The neutral oxygen self-interstitial (O_{i}) in scandium oxide (Sc2O3) (space group R-3c) (40-site supercell, μ_O at the O-rich limit) was studied in PBE (remark: doubtful: it includes the strain energy of another functional's geometry), where its formation energy equals 1.57 eV. The neutral boron self-interstitial (B_{i}) in manganese diboride (MnB2) (space group P6/mmm) (24-site supercell, μ_B at the B-rich limit) was studied in SevenNet-l3i5 (machine-learned potential), where its formation energy equals 1.14 eV. A neutral vacant tantalum site (Va_{Ta}) in Mo1 P3 Ta1 W1 (space group P3m1) (24-atom supercell, elemental reference states) was studied in optB88-vdW (remark: doubtful: it includes the strain energy of another functional's geometry), where its formation energy equals 2.25 eV. Within SevenNet-l3i5 (machine-learned potential), a neutral vacant aluminum site (Va_{Al}) (site 3 of 6) in Al3 As1 Sb2 (space group P3m1) (48-atom supercell, elemental reference states) is found to have a formation energy of 1.54 eV. Within SevenNet-0 (machine-learned potential), a neutral F interstitial in Hf3TiO8 (space group I-42m) (24-atom cell, from the pure elements) is found to have a formation energy of 0.52 eV. Within PBEsol, a neutral Si vacancy in Th2SiGeO8 (space group I-4m2) (48-atom cell, from the pure elements) is found to have a formation energy of 15.60 eV. Within PET-MAD-S 1.6 (machine-learned potential), a neutral zirconium antisite on the titanium site (Zr_{Ti}) (site 1 of 2) in Mo4 Si8 Ti3 Zr1 (space group C2) (32-atom supercell, elemental reference states) is found to have a formation energy of -0.06 eV. A neutral S vacancy (site 1 of 4) in WMo3S8 (space group Pmm2) (24-atom cell, from the pure elements) was studied in optB88-vdW (remark: doubtful: it includes the strain energy of another functional's geometry), where its formation energy equals 3.20 eV. Within rSCAN, a neutral selenium antisite on the antimony site (Se_{Sb}) (site 2 of 3) in Bi1 Sb3 Se1 Te5 (space group Cm) (30-atom supercell, elemental reference states) (remark: doubtful: it includes the strain energy of another functional's geometry) is found to have a formation energy of 1.38 eV. Within PBEsol, a neutral silicon antisite on the cobalt site (Si_{Co}) in Co3 Ir1 Si4 (space group R3) (32-atom supercell, elemental reference states) is found to have a formation energy of 3.61 eV. Within PBE, a neutral vacant gallium site (Va_{Ga}) in ordered Ga0.125Al0.875 (space group Cmmm) (32-site supercell, μ_Ga at the Ga-rich limit) (remark: doubtful: it includes the strain energy of another functional's geometry) is found to have a formation energy of 0.36 eV. A neutral Ta-on-Al antisite (site 6 of 6) in TiTa2NbAl12 (space group Pmmm) (32-atom cell, from the pure elements) was studied in MACE-MPA-0 (machine-learned potential), where its formation energy equals 1.37 eV. A neutral vacant scandium site (Va_{Sc}) in half-Heusler ScPtSb (24-atom supercell, elemental reference states) was studied in PBE (remark: doubtful), where its formation energy equals 3.67 eV. Within PBE, a neutral vacant palladium site (Va_{Pd}) in La1 Pd3 Se4 (space group Pm-3n) (32-atom supercell, elemental reference states) is found to have a formation energy of 0.51 eV. Within r2SCAN+rVV10, a neutral silicon antisite on the palladium site (Si_{Pd}) (4-fold site) in palladium silicide (Pd2Si) (space group P31m) (27-site supercell, μ_Pd at the Pd-rich limit) (remark: doubtful: it includes the strain energy of another functional's geometry) is found to have a formation energy of 4.97 eV. Within MACE-MPA-0+D3(BJ) (machine-learned potential), a neutral cadmium antisite on the magnesium site (Cd_{Mg}) in ordered Mg0.5Cd0.5F2 (space group P4/mmm) (24-atom supercell, elemental reference states) is found to have a formation energy of 3.73 eV.